Formula  System  Functional  Remark  Result
F at an O vacancy near the interface of SiO2 with Si-strained Si0.75Ge0.25(110)  d_int = 0.3 Å (in a-SiO2, from interface #1)  HISS  one site in one model; the same calculation in HSE06 missed its lab check  thermodynamic charge transition level ε(+1/-1) referenced to the Si0.75Ge0.25 valence band maximum 0.95 eV
C on Si's site with added H near the interface of pseudomorphic Si0.75Ge0.25 on Si(001)  3.4 Å from interface 1 on the Si0.75Ge0.25 side  TASK  one site in one model; one charge is only metastable; the same calculation in HSE06 missed its lab check  thermodynamic charge transition level ε(+1/0) referenced to the Si0.75Ge0.25 valence band maximum -0.23 eV